Q: What does r2SCAN meta-GGA give for amorphous Ge0.06As0.44Se0.37S0.13 (remark: a learned potential made the glass)?
A: The εs is 10.5.

Task: estimate the r2SCAN meta-GGA result for amorphous Sb0.27Te0.23Se0.5 (remark: a learned potential made the glass).
Answer: εs 27.3

Q: What does r2SCAN meta-GGA give for amorphous Zn0.58Ge0.22W0.2O1.62 (remark: a learned potential made the glass)?
A: The εs is 10.7.

Q: What does r2SCAN meta-GGA give for amorphous silicon lanthanum magnesium oxynitride (La/(Si+La+Mg) = 0.3, Mg/(Si+La+Mg) = 0.13, N/(N+O) = 0.55) (remark: a learned potential made the glass)?
A: The εs is 15.3.